First-principles data

HSE06 gives rhombohedral C₇Nb₄TaTi₂ [R-3m, #166] a formation energy from the elements of -0.80 eV atom⁻¹. r2SCAN+D3(BJ)-ATM predicts that a neutral Pt vacancy in hexagonal Pt₃Ti₂Zr₃ [P6₃/mcm, #193] (periodic cell with 32 atoms) has a D(E) averaged from about 0.4 eV below to about 0.4 eV above E_F of 0.976 states/eV per atom. BEEF-vdW gives a neutral In vacancy in tetragonal In₄Sn₅ [I4/mmm, #139] (periodic cell with 27 atoms) a D(E) averaged from about 0.4 eV below to about 0.4 eV above E_F of 0.481 states/eV per atom. r2SCAN gives orthorhombic BaP₂SrZn(110) [Cmc2₁, #36] (8.2 Å slab) a γ_surf of 0.80 J/m². r2SCAN+SOC predicts that a neutral P vacancy (site 2 of 3) in monoclinic Al₂In₆N₅P₃ [Cm, #8] (periodic cell with 32 atoms) has a D(E) averaged from about 0.4 eV below to about 0.4 eV above E_F of 0.109 states/eV per atom. HSE06 gives a neutral In vacancy in monoclinic Co₃In₂O₈ [C2/m, #12] (periodic cell with 26 atoms) a D(E) averaged from about 0.4 eV below to about 0.4 eV above E_F of 0.002 states/eV per atom, a net spin magnetization integrated over the cell of 5 μB and a highest spin moment of any atom of 0.864 μB. r2SCAN predicts that triclinic CsSe₃Sn(100) [P-1, #2] (11.8 Å slab) has a γ_surf of 0.16 J/m². PBEsol gives orthorhombic AlCo₂Tb₂(100) [Immm, #71] (4.0 Å slab) a net magnetic moment μ of 2.46 Bohr magnetons per atom. PET-OMat-S (machine-learned potential) gives tetragonal Al₈Co₃NiRu₄ [I4/mmm, #139] a K_0 of 184 GPa. PBEsol gives rhombohedral Pd₂Te₃(11-20) [R-3m, #166] (6.0 Å slab) a γ_surf of 0.67 J/m². r2SCAN gives substitutional Hf on the Sc site (site 3 of 3) in trigonal AlN₆Sc₅ [P-3m1, #164] (1-in-20 replacement) (remark: doubtful) a ΔE_sub of -0.34 eV. PBEsol predicts that a neutral In vacancy (site 3 of 5) in In5Al3Sb8 [Pm] (32-atom cell, from the pure elements) (remark: doubtful) has a defect formation enthalpy ΔH_f of 2.08 eV. r2SCAN predicts that Sb substituting for Hg (site 1 of 2) in AgHg2InS4 [Cm] (1 in 8) has a lattice constant a of 15.03 Å, a b-axis length of 4.162 Å, a cell length c of 7.161 Å, an avg. dopant–NN distance (4 neighbors) of 2.642 Å and a per-atom volume change ΔV/V_0 of 0.788 %. LAK predicts that monoclinic Cs₄O₅Sb₂ [Cm, #8] has a m_e* of 0.92 mₑ. HSE06 predicts that orthorhombic CoPTe [Pca2₁, #29] has a calculated energy gap of 1.02 eV. HSE06 predicts that spinel GeNi₂O₄ has a lattice constant a of 8.230 Å. Experimentally, GeNi2O4 (Fd-3m) has a = 8.216 Å (spinel). r2SCAN+rVV10 gives substitutional Pb on the Ag site (site 3 of 4) in triclinic Ag₂Pt₃ [P1, #1] (1-in-12 replacement) a D(E) averaged from about 0.4 eV below to about 0.4 eV above E_F of 0.699 states/eV per atom. rev-vdW-DF2 gives monoclinic OSSb₂Te [C2/m, #12] a K_0 of 27 GPa. r2SCAN gives tetragonal MnN(110) [I4/m, #87] (15.8 Å slab) a work function Φ of 5.38 eV. PBEsol predicts that the (110) surface of NiCu3 [P4/mmm] (8.8 Å film) has a calculated energy gap of 0.00 eV. When bulk Cu0.75Ni0.25 (alloy, Fm-3m) is measured, the band gap is 0 eV (metallic, no gap). MACE-MPA-0 (machine-learned potential) predicts that the neutral Sb self-interstitial in monoclinic AsCrSb₄Zr₁₀ [C2, #5] (32-atom cell, μ_i = μ_i(pure element)) has a defect formation enthalpy ΔH_f of 2.59 eV. rev-vdW-DF2 gives trigonal AlLaSi₂ [P-3m1, #164] a D(E) averaged from about 0.2 eV below to about 0.2 eV above E_F of 0.291 states/eV per atom. HSE06 predicts that V substituting for Mo in 2H-MoTe2 [P63/mmc] (1 in 8) (remark: doubtful: it includes the strain energy of another functional's geometry) has a ΔE_sub of 0.04 eV. HSE06 predicts that a (100) film of KAgF5 (about 13 Å thick (on the ordered crystal's own axes), with Cl for the outermost F) has a D(E) averaged from about 0.2 eV below to about 0.2 eV above E_F of 0.074 states/eV per atom. r2SCAN gives substitutional Co on the Si site (next to 1 Ge, 2 Si and 1 Sn) in orthorhombic ordered Si₀.₅Ge₀.₃₇₅Sn₀.₁₂₅ [Cmm2, #35] (1-in-16 replacement) a calculated HOMO-LUMO gap of 0.000 eV. PBEsol predicts that Fe substituting for Ni in PtNiCu3 [C2] (1 in 7) has a ΔE_sub of 0.25 eV. r2SCAN predicts that Ca2Zn2CuAl [Cmcm] has a calculated energy gap of 0.00 eV. HSE06 gives the (101) surface of CoPt5 [P4/mmm] (10.6 Å film) (remark: doubtful: it includes the strain energy of another functional's geometry) a γ_surf of 1.85 J/m². HSE06+D3 predicts that a two-dimensional (2D) nanosheet of rhombohedral Bi₂Se₂Te [R3m, #160] (3-layer) (remark: doubtful) has a conduction band minimum below the vacuum level of 4.40 eV. TM gives the (11-20) surface of SrMgCu2Zn2 [P-3m1] (8.6 Å film) (remark: doubtful) a D(E) averaged from about 0.2 eV below to about 0.2 eV above E_F of 0.625 states/eV per atom. PBEsol predicts that substitutional Cu on the Ni site in triclinic Al₃NiY₃ [P-1, #2] (1-in-4 replacement) has a lattice constant a of 3.657 Å, a b-axis length of 5.968 Å, a cell length c of 14.75 Å, an avg. dopant–NN distance (8 neighbors) of 2.713 Å and a per-atom volume change ΔV/V_0 of 0.458 %. GAM predicts that substitutional Ga on the Al site in a sheet of AlAsSSi (1-in-12 replacement) (remark: doubtful: it includes the strain energy of another functional's geometry) has a ΔE_sub of -0.64 eV.